DFT results

When a surface Al atom (bonded to 3 O, and to C of the adsorbate; 0.6 Å above the adsorbate-free surface's top heavy atom; one of 2 alike) beside reacted AlEt3 (split into C2H5Al (on O) and 2 × C2H5 (on Al)) on clean α-Al2O3(0001) surface (surface coverage 0.73 nm⁻²) is calculated with r2SCAN+rVV10 (remark: other products may be lower), the d_min(Al–O) is 1.73 Å, the length of the longest aluminum–oxygen bond is 1.88 Å and the distance from surface Al to the bonded C atom of the adsorbate is 1.96 Å.